{"formula": "NaLiTa2S4", "sg": "P-3m1", "case": "(11-20) surface plane, t_film = 8.3 Å", "xc": "SevenNet-0 (machine-learned potential)", "E_surf [J m-2]": 0.91}
{"formula": "Pt7Sb", "sg": "Fm-3m", "case": "neutral platinum-on-antimony antisite, 32-atom simulation cell, Pt-rich chemical potentials", "xc": "GGA-PBEsol", "E_f [eV]": 0.33}
{"formula": "HfSn3S7Se", "sg": "R3m", "case": "neutral S vacancy (site 1 of 3), 24-atom cell", "xc": "r²SCAN", "mean outward relaxation of the nearest neighbours around the defect [angstrom]": 0.143, "largest host-atom relaxation distance [angstrom]": 0.507}
{"formula": "chalcopyrite AgGaTe2", "case": "molybdenum on the silver site, 1 of 8 replaced", "xc": "r²SCAN", "unit-cell parameter a [angstrom]": 6.334, "unit-cell parameter c [angstrom]": 12.28, "avg. dopant–NN distance (4 neighbors) [angstrom]": 2.622, "per-atom volume change ΔV/V0 [%]": 0.253}
{"formula": "TiSe5", "sg": "Cmcm", "case": "bismuth on the selenium site (3-fold site), 3.33% Bi doping", "xc": "r2SCAN+D3(BJ)", "remark": "doubtful: the moment doesn't fit the electron count, so bands are partly filled on this k-mesh", "theoretical gap between the highest occupied and lowest unoccupied levels [eV]": 0.000}
{"formula": "Pd5Ag2Au", "sg": "Cmmm", "xc": "r2SCAN+rVV10", "cell volume per atom [Å^3/atom]": 15.5}
{"formula": "In2SbBi", "sg": "P-4m2", "case": "aluminum on the indium site, 1 of 16 replaced", "xc": "LDA", "remark": "doubtful: it includes the strain energy of another functional's geometry", "substitution energy [eV]": -0.04}
{"formula": "MgB2C2", "sg": "Pnnm", "case": "neutral boron vacancy, simulation box of 60 atoms", "xc": "GGA-PBEsol", "total spin moment per cell [μ_B]": 1, "max. atomic spin moment ms [μ_B]": 0.174}